HSE06 hybrid DFT run on wurtzite gallium(III) nitride, Zn–Zn complex (Zn_Ga–Zn_Ga), charge -1, spin 1/2, about Cs symmetry, nucleus: Ga with 4 N at 1.92 to 1.95 Å, 3.7 Å from the atom with the most spin, mean of 2 alike (remark: the isotropic part lacks core polarization) finished: isotropic ⁶⁹Ga hyperfine coupling a = -17.4 MHz, axial ⁶⁹Ga hyperfine coupling b (A∥ = a + 2b) = 0.36 MHz